[r2SCAN with HSE06 band edges] zinc-blende GeSi (F-43m), Cr on Ge's site (remark: unreliable, as a larger cell changes the relaxation energy greatly; this method missed its lab check on levels): Franck-Condon shift d_FC for capture of a hole by a center of charge -1 = 0.18 eV
[DD-RSH-CAM] cubic Sc₂O₃ (Ia-3), interstitial W atom: nearest-neighbor W-O distance (charge state 0) = 2.18 angstrom
[RPBE on rescaled r2SCAN geometries] Ti (P6₃/mmc), free-standing [2-1-10] NW (diameter 0.47 nm), 3 atoms per repeat (remark: this method missed its lab check on elements' work functions): work function = 3.50 eV
[r2SCAN+rVV10 on rescaled rev-vdW-DF2 geometries] interstitial F in the Mo(111) subsurface, the most weakly bound atom of an adsorbed layer of 9.7 F atoms/nm² (5 per cell), with the others left on the surface, most stable site 2.15 to 4.3 Å deep (remark: the same calculation in rev-vdW-DF2 missed its lab check on pure metals; metastable, as a structure with another adatom moved lies lower): energy with respect to surface-adsorbed F = 5.02 eV
[rev-vdW-DF2] adsorbate-free Ru(0001) surface, ordered monolayer of the phosphonic acid C6H6F9O3P (R-PO(OH)2 → RPO3H* + ½ H2, R = 1H,1H,2H,2H-perfluorohexyl), 3.17 molecules per nm², 2 per cell (remark: this kind of calculation missed its lab check; such changes were mostly too negative): coating-induced work function change = -0.45 eV
[r2SCAN+rVV10] InP(110) slab with 8.2 HF per nm² adsorbed on its originally bare surface, removal of one surface atom as PF3(g), 1.47 nm² cell (remark: not checked against measurements; a rebuilt layer, which a real surface needn't reach; an upper bound): E_rem, lowest value among the sites found, any ligands sourced from the surface = 2.75 eV
[PBEsol on HSE06 geometries] MgO, Nb replacing Mg, charge +2, spin 1/2, about D4h symmetry, nucleus: Nb with 6 O at 2.00 to 2.09 Å, part of the defect and with the most spin (remark: transition-metal guests' couplings missed their lab check; much of the isotropic part may be the PAW potential's error; the PAW potential put a test molecule's isotropic part far off; the orbital term is left out, and may be large): isotropic part of the ⁹³Nb hyperfine tensor = -155 MHz
[PBEsol ΔSCF on r2SCAN+rVV10 geometries] bare monoclinic HfO2(001), As atom (bonded to 3 H, and to Hf of the surface) of intact adsorbed AsH3, coverage 0.95 per nm² (remark: not checked against measurements; the surface is metastable, as it has a lower form): ΔBE(As 3d5/2) vs. gas-phase AsH₃ (reference As bonded to 3 H) = -0.25 eV
[binary-encounter-Bethe (BEB) theory on G0W0 levels//ωB97X-D3(BJ)] gaseous GaMe3, name: trimethylgallium (TMGa) (remark: not checked against measurements): total ionization cross section at an incident electron energy of 10 eV = 0.0480 Å², total ionization cross section at an incident electron energy of 12 eV = 0.564 Å², total ionization cross section at an incident electron energy of 15 eV = 1.85 Å², total ionization cross section at an incident electron energy of 20 eV = 4.99 Å², total ionization cross section at an incident electron energy of 30 eV = 9.23 Å², total ionization cross section at an incident electron energy of 50 eV = 12.5 Å²
[transition-state theory on r2SCAN+rVV10 with PBEsol's prefactor] single Hf atom adsorbed on Pd(100) (remark: this method missed its lab check on barriers; the slab's magnetism may be an artefact; the prefactor is assumed, and may be tenfold off): atomic exchange rate per path, adatom with surface atom, at 25 °C = 4100 s⁻¹, atomic exchange rate per path, adatom with surface atom, at 100 °C = 230000 s⁻¹, atomic exchange rate per path, adatom with surface atom, at 250 °C = 2.4e+07 s⁻¹, atomic exchange rate per path, adatom with surface atom, at 400 °C = 3.1e+08 s⁻¹
[PBEsol on HSE06 geometries] α-Al₂O₃, C–vacancy complex (C_Al–V_Al), charge +2, spin 2, about C1 symmetry, nucleus: Al with 6 O at 1.83 to 2.01 Å, 1.86 Å from the atom with the most spin (remark: the ground state is unsure): ²⁷Al quadrupolar coupling constant = -2.75 MHz, Voronoi atomic spin population ρ = -0.004 electrons
[ωB97M-V//ωB97X-D3(BJ)] gaseous SeMe(NiPr2), name: (diisopropylamido)(methyl)selenium (remark: the ion is at best metastable): ΔE for cation relaxation from the neutral equilibrium structure = -0.82 eV
[HSE06 on r2SCAN geometries] InGaZnO₄ (amorphous, low density, 5.24 g/cm³), O atom (bonded to 2 Ga and 1 Zn; 2.52 Å from the defect) at an O vacancy with one H 4.2 Å away (charge -1; as H on metal; the missing O was bonded to 2 In and 1 Zn; the metals nearest to the vacant site are In at 1.6 Å, In at 1.8 Å, Zn at 2.2 Å, Zn at 2.6 Å and In at 3.4 Å) (remark: such values missed their lab check; a learned potential made the glass; metals trap two of the electrons, and in HSE06 such forms are almost never as stable as charge +1): ¹⁷O quadrupole coupling C_Q (eQV_zz/h) = 5.02 MHz
[DFT-r2SCAN] β-Si₃N₄ (P6₃/m), Al–Si complex (Al_Si–Si_N), on the N site with 3 Si neighbours at a mean 1.73 Å, net spin 1 μB at charge +3 and 0 μB at charge +2, in a metastable form at charge +2 (remark: one charge is never the lowest (negative U); such energies were too low in their lab check): E_em^vert (e⁻ capture, initial q = +3) = 3.74 eV, Franck-Condon photoionization energy for hole release from charge +3 = 1.25 eV
[DFT-r2SCAN] Cu (Fm-3m), ordered alloy with arsenic at a site fraction x = 1/16 on the copper sublattice, neutral Cu15As cell of symmetry Im-3m, in tension along [110], other stresses relaxed: lateral strain normal to both the tensile axis and [001] at 1% elongation = 0.1 %, lateral strain normal to both the tensile axis and [001] at 2.5% elongation = 0.4 %, lateral strain normal to both the tensile axis and [001] at 5% elongation = 0.8 %, lateral strain normal to both the tensile axis and [001] at 6.2% elongation = 1.1 %, lateral strain normal to both the tensile axis and [001] at 7.5% elongation = 1.5 %, lateral strain normal to both the tensile axis and [001] at 8.8% elongation = 1.8 %
[DFT-r2SCAN] amorphous indium-gallium oxide (1:1 In:Ga), In atom (with a share of the trapped electrons; neighbours O at 2.07, 2.18, 2.28 and 2.38 Å; nearest metal Ga at 2.72 Å; 1.48 Å from the defect) at an O vacancy holding one H (charge -1; as H on metal; the missing O was bonded to 1 In and 3 Ga; nearest metals In at 1.5 Å, Ga at 1.7 Å, Ga at 2.1 Å, Ga at 2.7 Å and Ga at 3.0 Å) (remark: such values missed their lab check, which had only other elements; a learned potential made the glass; metals trap two of the electrons, and in HSE06 such forms are almost never as stable as charge +1; includes a lasting rearrangement of the glass): ¹¹⁵In quadrupolar coupling constant C_Q = -399 MHz, asymmetry parameter of the nuclear quadrupole interaction = 0.71
[ωB97M-V/SMD//B3LYP-D4 with 12 explicit outer waters] [Ir(C₆H₅N₃)(OH)(H₂O)₄]2+ cation in aqueous media, octahedral, singlet, ligand bound by 1 ring N, protonated at ring N; ligand, in any protonation state: benzotriazole: Σq_IAO(outer H2O) = 0.56 e
[DFT-r2SCAN] Cu substituted for Mo at the coincidence heterointerface between (110)-oriented tetragonal MoSi₂ and (0001)-oriented β-Si₃N₄, one solute atom per 0.53 nm², matched at 3:1 surface cells, rotated by 29.9°, Si3N4 strained by 3.1% and 2.8% (remark: this method missed its lab check; an idealized interface, with no sites tried inside the Si3N4; the fracture surfaces are metastable): Rice-Wang change in work of separation per solute atom, solute on the MoSi₂ fracture surface (negative if embrittling) = 0.46 eV, segregation-induced change in W_sep per unit area (solute staying on the MoSi₂ fracture surface) = 0.14 J m-2
[r2SCAN-D4//ωB97X-D3(BJ)] the gas-phase ligand exchange Sn(CH3)4 + SiH2Cl2 → Sn(CH3)3Cl + SiH2ClCH3 (remark: not checked against measurements): 298 K reaction enthalpy = -45.9 kJ/mol
[PBE0-D3(BJ) on r2SCAN+rVV10 geometries] amorphous LaAlO3, reaction Al-O + CH3OH → Al-OCH3 + H-O of one molecule with one Al-O bond, at one 1.72 Å bond picked for a low transition state, with the attacked Al bonded to 4 O, and the leaving O to 1 Al and 2 La at angles of 103° and 143° to the bond (remark: a learned potential made the glass; the attacked bond doesn't fully break; a higher saddle may lie on the way): theoretical HOMO–LUMO gap of the transition-state cell at Γ = 5.92 eV
[r2SCAN ΔSCF] monoclinic ZrO2 (P21/c), Cl on O's site next to Ta on Zr's site, charge -2, on the O site with 3 Zr at 2.05 to 2.16 Å, atom: Ta with 5 O at 2.02 to 2.22 Å, 1 Cl at 2.46 Å and 1 Zr at 2.71 Å, part of the defect (remark: such values missed their lab check, which had only other elements; the frozen core may make Ta's shifts 10 to 20% too large): ΔE_B(Ta 4f) relative to Ta_Zr (q = +1) = -4.43 eV, initial-state Ta 4f binding-energy shift with respect to the Ta_Zr defect with charge +1 = -3.59 eV, final-state screening term in ΔE_B(Ta 4f) relative to Ta_Zr(q = +1) = -0.84 eV
[LAK on r2SCAN geometries] amorphous gallium-zinc oxide (1:2 Ga:Zn), O atom (bonded to 2 Ga and 1 Zn; 2.61 Å from the defect) at an O vacancy (charge 0; the missing O was bonded to 2 Ga and 2 Zn; nearest metals Ga at 1.5 Å, Zn at 1.5 Å, Ga at 1.9 Å, Zn at 2.9 Å and Ga at 3.5 Å) (remark: such values missed their lab check; a learned potential made the glass): ¹⁷O quadrupole coupling C_Q (eQV_zz/h) = 5.43 MHz
[DD-RSH-CAM + a hydrogenic model with r2SCAN's band mass] rock-salt PbS, P replacing Pb (remark: spin-orbit coupling matters here, and is left out; this method missed its lab check): (+/0) defect level above the top of the valence band = 0.59 eV, (+/0) defect level below the bottom of the conduction band = 0.00 eV
[r2SCAN molecular dynamics] (111)-oriented aluminum with 7.3 × 10¹⁴ bromine atoms/cm² added to its bare surface, recoil ejection of AlBr2 from the surface, kick along the outward normal to the group AlBr2 as a whole, which has 2 Al-Br bonds to the surface and whose Al lies 1.27 Å below the highest atom, 0.83 nm² cell at 0 K, one trajectory after a recoil of 3.434 eV: change in potential energy ΔU at t = 31.23 fs = 0.57 eV, change in potential energy ΔU at t = 62.4 fs = 1.18 eV, change in potential energy ΔU at t = 113.05 fs = 1.77 eV
[DFT-HSE06] GaN, Cd–Cd complex (Cd_Ga–Cd_Ga), charge +1, spin 3/2, about C1 symmetry, nucleus: Cd with 4 N at 2.12 to 2.23 Å, part of the defect, 2.17 Å from the atom with the most spin (remark: the isotropic part lacks core polarization): Fermi contact coupling constant of ¹¹¹Cd = 262 MHz, anisotropic ¹¹¹Cd hyperfine coupling constant b (A∥ = a + 2b) = 11.4 MHz
[PBE0-D3(BJ)/SMD//B3LYP-D4] reaction HCl + Al(OH)₂(NHAlF(OH)(H₂O))(H₂O) → Al(OH)₂(NH₂)(H₂O) + AlFCl(OH)(H₂O) in water, undissociated molecules at 1 mol/L in pure water, no explicit solvent (remark: checked against only a few measurements): free energy of reaction ΔG_r (T = 25 °C) = -64.2 kJ/mol
[optB88-vdW on rev-vdW-DF2 geometries] adsorbate-free Ag(111) surface, ordered monolayer of C6H6O (R-OH → RO* + ½ H2, R = phenyl), 3.47 molecules per nm², 1 per cell (remark: not checked against measurements): reaction energy per molecule relative to the uncoated surface and gas-phase molecules (negative = favorable) = -0.30 eV
[HSE06-D3(BJ)//r2SCAN+rVV10 with a ωB97M-V cluster correction] hydroxylated α-cristobalite SiO₂(101) (4.9 OH/nm², single silanols), etch step (*O)SiF2(CH3) + HF(g) + H2O(g) → *OH + H2O(g) + SiF3(CH3)(g) (HF breaking the last Si-O back bond, with H2O as the proton's relay), 1.63 nm² cell (remark: not checked against measurements): co-adsorption energy of the two reactant molecules (negative if bound) = -1.30 eV, overall reaction energy (isolated reactants to isolated products) = 0.04 eV, adsorbed product complex energy with respect to the isolated reactants = -0.99 eV, energy required to desorb both gaseous products = 1.03 eV
[ωB97M-V//ωB97X-D3(BJ) (ωB97X-V for some structures)] gas-phase ligand exchange between WH(O)Cl₃ and SiH₄ to form WH₂(O)Cl₂ and SiH₃Cl: κ_Eckart (highest TS, 100 °C) = 1, κ_Eckart (highest TS, 200 °C) = 1, κ_Eckart (highest TS, 300 °C) = 1, κ_Eckart (highest TS, 400 °C) = 1
[harmonic transition-state theory on rev-vdW-DF2] TaCl₅* → TaCl₄* + Cl* elementary reaction on Si-terminated TaSi₂ ((10-12) facet) with an Cl precoverage of 7.9 per nm², 1.53 nm² cell (remark: this method missed its lab check on clean surfaces' barriers; the surface itself rearranges; the layer rearranges into a lower form than its reference; the layer has a lower arrangement that the search missed; the saddle has no imaginary mode on a rigid slab; counts from the reactant's rearranged layer; the top may be too high, as its layer is in a higher form than the reactant's; may include a further rebuilding of the surface; may be too fast, as any rise to the separated fragments isn't counted): log₁₀ of the forward rate constant k_f (s⁻¹) at 200 °C = -7.4, log₁₀ of the forward rate constant k_f (s⁻¹) at 300 °C = -4.1, log₁₀ of the forward rate constant k_f (s⁻¹) at 400 °C = -1.7
[HSE06 on r2SCAN geometries] amorphous indium-zinc oxide (5:1 In:Zn), O atom (bonded to 3 In and 1 Zn; 2.88 Å from the defect) at an O vacancy holding one H (charge +1; as H on metal; the missing O was bonded to 1 In and 2 Zn; nearest metals Zn at 1.8 Å, Zn at 1.9 Å, In at 2.0 Å, In at 3.2 Å and In at 3.7 Å) (remark: such values missed their lab check; a learned potential made the glass): ¹⁷O quadrupole coupling C_Q (eQV_zz/h) = -1.94 MHz
[r2SCAN on r2SCAN+rVV10 geometries] bare Co(0001) slab, C atom (bonded to H and 2 C, and to 2 Co of the surface) of intact adsorbed MgCp2, coverage 1.19 per nm² (remark: partly dissociated, with a bond stretched by over 18%; at best metastable, as a reacted form is lower): Bader effective charge of carbon in the ground state = -0.30 e, Bader atomic charge q(C) in the core-hole final state, hole charge counted = -1.22 e, Bader electrons gained by the adsorbate upon core-hole creation (overestimates the charge transfer) = 0.70